We ran harmonic transition-state theory on RPBE//rev-vdW-DF2 on fluorine transfer to the surface (TiF4* → TiF3* + F*) on Si-terminated C54-TiSi2(111) with an initial I adatom density of 5.9 nm⁻² (1.36 nm² cell) (remark: the layer has a lower arrangement that the search missed; the surface itself rearranges; a lower path, on which other bonds change too, may exist; DFT didn't follow the whole path; may be too fast, as any rise to the separated fragments isn't counted; the reactant is unbound in this method, so this means little) and found that its log10(kf/s⁻¹) at 200 °C is -22.2, its log10(kf/s⁻¹) at 300 °C is -16.6 and its log10(kf/s⁻¹) at 400 °C is -12.6.

We ran harmonic transition-state theory on optB88-vdW//rev-vdW-DF2 on the surface reaction Al(CH3)3(ads) + MoF5(ads) → Al(CH3)3F(ads) + MoF4(ads) on Mo(110) (remark: the same calculation in rev-vdW-DF2 missed its lab check on barriers; only an estimate, as no saddle converged; further bonds break past the saddle) and found that its log10(kf/s⁻¹) at 200 °C, per site at unit coverages is 6.4, its log10(kf/s⁻¹) at 300 °C, per site at unit coverages is 7.8, its log10(kf/s⁻¹) at 400 °C, per site at unit coverages is 8.7 and its log10 of the reverse reaction rate per site in s⁻¹ at unit coverages and 300 °C is 2.7.

When the reaction AlHBr* → AlH* + Br* on Al-terminated D023-ZrAl3(110) is calculated with harmonic transition-state theory on RPBE//rev-vdW-DF2, the log10(kf/s⁻¹) at 200 °C is 10.6, the log10(kf/s⁻¹) at 300 °C is 11.0, the log10(kf/s⁻¹) at 400 °C is 11.3 and the log10 of the reverse reaction rate per site in s⁻¹ at unit coverages and 300 °C is 10.3.

We ran harmonic transition-state theory on rev-vdW-DF2 on the dissociation of adsorbed MoO2Br2 into adsorbed MoO2Br and Br on Mo/Si-terminated tetragonal MoSi2(110) (remark: this method missed its lab check on barriers; it probably has a faster way to split) and found that its log10(kf/s⁻¹) at 200 °C is 11.0, its log10(kf/s⁻¹) at 300 °C is 11.4, its log10(kf/s⁻¹) at 400 °C is 11.6, its log10 of the reverse reaction rate per site in s⁻¹ at unit coverages and 300 °C is 10.7 and its log10 of the reactive sticking probability at 300 °C is 0.0.

We ran harmonic transition-state theory on RPBE//rev-vdW-DF2 on the dissociation step *Ir(CH2CHCH2)(CO)3 → *Ir(CO)3 + *CH2CHCH2 on the (100) facet of Ir (remark: it probably has a faster way to split) and found that its log10(kf/s⁻¹) at 200 °C is 8.8, its log10(kf/s⁻¹) at 300 °C is 9.6, its log10(kf/s⁻¹) at 400 °C is 10.2, its log10 of the reverse reaction rate per site in s⁻¹ at unit coverages and 300 °C is 3.6 and its log10 of the reactive sticking probability at 300 °C is 0.0.

We ran harmonic transition-state theory on r²SCAN+rVV10//rev-vdW-DF2 on PH2(ads) → PH(ads) + H(ads) on Al/Cu-terminated η2-CuAl(001) in the b < c < a axis setting (remark: the same calculation in rev-vdW-DF2 missed its lab check on barriers) and found that its log10(kf/s⁻¹) at 200 °C is 2.9, its log10(kf/s⁻¹) at 300 °C is 4.7, its log10(kf/s⁻¹) at 400 °C is 5.9 and its log10 of the reverse reaction rate per site in s⁻¹ at unit coverages and 300 °C is 4.1.

We ran harmonic transition-state theory on optB88-vdW//rev-vdW-DF2 on the reaction Al(CH3CH(CH2)CH3)3* → Al(CH3CH(CH2)CH3)2* + CH3CH(CH2)CH3* on Al-terminated RuAl(100) precovered with 2.5 (Cp) per nm² (1.61 nm² cell) (remark: the same calculation in rev-vdW-DF2 missed its lab check on clean surfaces' barriers; may be too fast, as any rise to the separated fragments isn't counted) and found that its log10(kf/s⁻¹) at 200 °C is 3.6, its log10(kf/s⁻¹) at 300 °C is 5.0, its log10(kf/s⁻¹) at 400 °C is 6.0 and its log₁₀ of the reaction probability per gas-surface collision at 300 °C, without blocking by the layer is -4.1.

When the reaction Ti(N(CH3)2)2Cl2* → Ti(CH3NCH2)(N(CH3)2)Cl2* + H* on Al-terminated Al3Ti(110) precovered with 7.1 CH3 per nm² (1.4 nm² cell) is calculated with harmonic transition-state theory on optB88-vdW//rev-vdW-DF2 (remark: the same calculation in rev-vdW-DF2 missed its lab check on clean surfaces' barriers; an adsorbed state may be short-lived; the layer has a lower arrangement that the search missed; the program warned about an electronic state; the search may have missed a lower arrangement of the layer; the layer is metastable; may be too fast, as any rise to the separated fragments isn't counted), the log10(kf/s⁻¹) at 200 °C is -6.5, the log10(kf/s⁻¹) at 300 °C is -3.3 and the log10(kf/s⁻¹) at 400 °C is -1.0.